{"compound": "hydroxylated (101) face of α-cristobalite (SiO2) bearing 4.9 Q³ silanols per nm²", "system": "etch step (*O)3SiF + HF(g) + MeOH(g) → (*O)2SiF2 + *OH + CH3OH(g) (HF breaking the Si-O back bond, with MeOH as the proton's relay), lateral cell size: 1.63 nm²", "method": "rev-vdW-DF2//r2SCAN+rVV10", "remark": "r2SCAN+rVV10 missed its lab check on barriers", "activation energy Ea with respect to the adsorbed reactant state [eV]": 1.51, "transition-state energy relative to the separated reactants [eV]": 0.08, "backward activation energy Ea,b (adsorbed products as reference) [eV]": 0.44}
{"compound": "hydrogen-passivated silicon (110) surface outside the reaction site", "system": "reaction GeH4(g) → GeH3* + H* (dissociative adsorption) at two top atoms that surface each other across a trough (bare Si and bare Si), 1.25 nm² simulation cell", "method": "RPBE//r2SCAN+rVV10", "remark": "r2SCAN+rVV10 missed its lab check on barriers; a barrierless path may exist; the saddle may be that of another motion", "energy barrier measured from the adsorbed state [eV]": 0.00, "transition-state energy relative to the separated reactants [eV]": 0.25, "reverse barrier [eV]": 2.22, "overall activation energy, largest rise from any state to a later one [eV]": 0.25}